Computed values

At the DFT (r2SCAN) level, Al2Cu (space group P-3m1) (+2% (0001) biaxial strain, out-of-plane dimension fixed) shows a lowest optical phonon at the zone centre (negative if imaginary) of 151.3 cm⁻¹.
According to DFT-PBE, β-TaNO has a hole mass (harmonic mean over directions) of 1.209 m_e.
At the DFT (LDA) level, FeMn2Ni (space group P4/mmm) shows a bulk modulus of 322 GPa.
According to DFT-PBEsol, Sr2BiNbO6 (space group P4/mmm) has a formation energy of -2.30 eV/atom.
According to WC, HfSiC2 (space group R3m) (remark: doubtful) has a hole mass (harmonic mean over directions) of 1.134 m_e.
According to PET-MAD-S 1.6 (machine-learned potential), ordered Mg2Si0.5Ge0.5 (space group R-3m) (+1.6% (0001) biaxial strain, out-of-plane dimension fixed) (remark: without LO-TO splitting) has a highest zone-center phonon frequency of 289 cm-1.
According to DFT (r2SCAN), ordered Mg0.4Cd0.2Zn0.4Se (space group Imm2) has a formation energy of -1.07 eV/atom.
According to GFN1-xTB (tight binding), ordered W0.75Mo0.25S2 (space group Imm2) (remark: doubtful) has a mean electron effective mass of 0.88 m_e.